DFT (PBEsol) predicts that RhCo2Ni (space group Pmm2) (+1.5% biaxial strain in the (001) plane, other dimensions held) has a magnetic moment of 1.2 μB/atom.

DFT-LDA predicts that Ti2CrN3 (space group I4/mmm, #139) (biaxial ε_∥ = -0.75%, (001) plane) has a magnetic moment of 0.3 μB/atom.

HISS predicts that Cu2CoSn (space group F-43m) (on the lattice of Au2CoSn) has a magnetic moment of 0.5 μB/atom.

r2SCAN meta-GGA gives MgTi3Fe4 (space group R-3m) (remark: doubtful) a magnetic moment of 0.5 μB/atom.

r2SCAN meta-GGA gives CePt2Zn3 (space group P6/mmm, #191) (biaxial ε_∥ = -2%, (0001) plane) a magnetic moment of 0.1 μB/atom.

r2SCAN meta-GGA gives Cu3SeF8 (space group C222) a magnetic moment of 0.1 μB/atom.

LAK predicts that Hf2ZrMoO8 (space group P-42m, #111) has a magnetic moment of 0.2 μB/atom.

r2SCAN+rVV10 gives HfFeGa2 (space group Cmcm, #63) a magnetic moment of 0.4 μB/atom.

r2SCAN meta-GGA gives Co5Ni3Ag2 (space group Amm2) a magnetic moment of 1.1 μB/atom.

DFT-LDA predicts that Hf2Mn3Ir (space group R-3m, #166) (collinear up-up-down state) has a magnetic moment of 0.1 μB/atom.

LDA+SOC gives VPd5Si (space group P4/mmm) (on the lattice of TiPd5Si) a magnetic moment of 0.2 μB/atom.

WC gives YTiF6 (space group Fm-3m, #225) a magnetic moment of 0.1 μB/atom.